compound & symmetry & case & functional & remark & result \\
\hline
Ta$_4$N$_5$ & I4/m, no. 87 & dissolved In, chemical potentials bounded by the elemental phases or spontaneous vacancy formation, competing compounds not considered & RPBE on r²SCAN geometries & not checked against measurements; this route is in doubt & activation energy for interstitial diffusion at equilibrium under Ta-rich conditions, referenced to the most stable site 4.91 eV; activation energy for interstitial diffusion at equilibrium under N-rich conditions, referenced to the most stable site 6.35 eV \\
WSi$_2$ & I4/mmm, no. 139 & dissolved Cd, chemical potentials bounded by the elemental phases or spontaneous vacancy formation, competing compounds not considered & r2SCAN & not checked against measurements; may not be converged with the cell's size; a lower, disordered structure isn't counted; this route is in doubt & activation energy for interstitial diffusion at equilibrium under W-rich conditions, referenced to the most stable site 7.21 eV; activation energy for interstitial diffusion at equilibrium under Si-rich conditions, referenced to the most stable site 6.74 eV \\
Mo$_3$Si & Pm-3n, no. 223 & dissolved Ni, chemical potentials bounded by the elemental phases or spontaneous vacancy formation, competing compounds not considered & optB86b-vdW on r²SCAN geometries & not checked against measurements & activation energy for interstitial diffusion at equilibrium under Mo-rich conditions, referenced to the most stable site 5.14 eV; activation energy for interstitial diffusion at equilibrium under Si-rich conditions, referenced to the most stable site 4.17 eV \\
Ta2N & P-31m & dissolved Rh, rich limits set by the pure elements or spontaneous vacancies, ignoring other compounds & optB86b-vdW on r²SCAN geometries & not checked against measurements; a lower, disordered structure isn't counted; this route is in doubt & activation energy for interstitial diffusion at equilibrium under Ta-rich conditions, referenced to the most stable site 4.53 eV; activation energy for interstitial diffusion at equilibrium under N-rich conditions, referenced to the most stable site 6.07 eV \\
Ti$_2$N & P4$_2$/mnm, no. 136 & dissolved Na, chemical potentials bounded by the elemental phases or spontaneous vacancy formation, competing compounds not considered & RPBE on r²SCAN geometries & not checked against measurements & activation energy for interstitial diffusion at equilibrium under Ti-rich conditions, referenced to the most stable site 2.59 eV; activation energy for interstitial diffusion at equilibrium under N-rich conditions, referenced to the most stable site 4.36 eV \\
Ni3Si & Pm-3m & dissolved Rh, rich limits set by the pure elements or spontaneous vacancies, ignoring other compounds & RPBE on r²SCAN geometries & not checked against measurements & activation energy for interstitial diffusion at equilibrium under Ni-rich conditions, referenced to the most stable site 4.12 eV; activation energy for interstitial diffusion at equilibrium under Si-rich conditions, referenced to the most stable site 4.69 eV \\
HfC & Fm-3m, no. 225 & dissolved In, chemical potentials bounded by the elemental phases or spontaneous vacancy formation, competing compounds not considered & RPBE on r²SCAN geometries & not checked against measurements & activation energy for interstitial diffusion at equilibrium under Hf-rich conditions, referenced to the most stable site 7.44 eV; activation energy for interstitial diffusion at equilibrium under C-rich conditions, referenced to the most stable site 8.57 eV \\
WC & P-6m2, no. 187 & dissolved Ge, chemical potentials bounded by the elemental phases or spontaneous vacancy formation, competing compounds not considered & optB86b-vdW on r²SCAN geometries & not checked against measurements & activation energy for interstitial diffusion at equilibrium under W-rich conditions, referenced to the most stable site 6.17 eV; activation energy for interstitial diffusion at equilibrium under C-rich conditions, referenced to the most stable site 5.68 eV \\
Nb4N3 & I4/mmm & dissolved In, rich limits set by the pure elements or spontaneous vacancies, ignoring other compounds & RPBE on r²SCAN geometries & not checked against measurements & activation energy for interstitial diffusion at equilibrium under Nb-rich conditions, referenced to the most stable site 6.69 eV; activation energy for interstitial diffusion at equilibrium under N-rich conditions, referenced to the most stable site 8.06 eV \\
TiSi & Pnma, no. 62 & dissolved Ag, chemical potentials bounded by the elemental phases or spontaneous vacancy formation, competing compounds not considered & RPBE on r²SCAN geometries & not checked against measurements & activation energy for interstitial diffusion at equilibrium under Ti-rich conditions, referenced to the most stable site 5.68 eV; activation energy for interstitial diffusion at equilibrium under Si-rich conditions, referenced to the most stable site 4.83 eV \\
W & Pm-3n, no. 223 & dissolved Rh & RPBE on r²SCAN geometries & the same calculation in r2SCAN missed its lab check & Q$_{int}$ (equilibrium, from the most stable site) 6.84 eV \\
RuSi & Pm-3m, no. 221 & dissolved V, chemical potentials bounded by the elemental phases or spontaneous vacancy formation, competing compounds not considered & RPBE on r²SCAN geometries & not checked against measurements; the lone guest isn't fully relaxed; this route is in doubt & activation energy for interstitial diffusion at equilibrium under Ru-rich conditions, referenced to the most stable site 6.47 eV; activation energy for interstitial diffusion at equilibrium under Si-rich conditions, referenced to the most stable site 6.72 eV \\
Ni2Si & Pnma & dissolved Ge, rich limits set by the pure elements or spontaneous vacancies, ignoring other compounds & PBEsol on r²SCAN geometries & not checked against measurements & activation energy for interstitial diffusion at equilibrium under Ni-rich conditions, referenced to the most stable site 6.30 eV; activation energy for interstitial diffusion at equilibrium under Si-rich conditions, referenced to the most stable site 4.43 eV \\
IrSi & Pnma, no. 62 & dissolved Mg, chemical potentials bounded by the elemental phases or spontaneous vacancy formation, competing compounds not considered & RPBE on r²SCAN geometries & not checked against measurements & activation energy for interstitial diffusion at equilibrium under Ir-rich conditions, referenced to the most stable site 2.57 eV; activation energy for interstitial diffusion at equilibrium under Si-rich conditions, referenced to the most stable site 3.40 eV \\
NbSi$_2$ & P6$_2$22, no. 180 & dissolved Zn, chemical potentials bounded by the elemental phases or spontaneous vacancy formation, competing compounds not considered & r2SCAN & not checked against measurements & activation energy for interstitial diffusion at equilibrium under Nb-rich conditions, referenced to the most stable site 4.00 eV; activation energy for interstitial diffusion at equilibrium under Si-rich conditions, referenced to the most stable site 3.20 eV \\
Pd$_2$Si & P-62m, no. 189 & dissolved Ge, chemical potentials bounded by the elemental phases or spontaneous vacancy formation, competing compounds not considered & PBEsol on r²SCAN geometries & not checked against measurements & activation energy for interstitial diffusion at equilibrium under Pd-rich conditions, referenced to the most stable site 5.39 eV; activation energy for interstitial diffusion at equilibrium under Si-rich conditions, referenced to the most stable site 3.26 eV \\